Simulation summary

crystal	system	functional	remark	As 3d core-level binding energy shift from the defect-free crystal [eV]	initial-state As 3d binding-energy shift with respect to the pristine crystal [eV]	screening contribution to the As 3d binding-energy shift with respect to the pristine crystal [eV]
GaAs	oxygen incorporated on the arsenic sublattice neighboring an arsenic antisite on the gallium site, charge -1, atom: As with 3 As at 2.50 to 3.03 Å, 1 Ga at 2.67 Å and 1 O at 2.75 Å, part of the defect	r²SCAN ΔSCF	such values missed their lab check; one k-point can split like atoms by about 0.3 eV	0.13	0.32	-0.19